Computed values

* underdense amorphous InGaZnO4 of density 4.75 g/cm³, Ga atom (bonded to 5 O; to 4 O without the defect; 3.38 Å from the defect) at interstitial H (charge -1; as H on metal; nearest metals In at 1.7 Å, Zn at 3.2 Å, Ga at 3.4 Å, Ga at 3.7 Å and Zn at 3.8 Å): LAK on r2SCAN geometries (remark: such values missed their lab check; a learned potential made the glass; usually not the lowest form at this charge) C_Q(⁷¹Ga) 30.2 MHz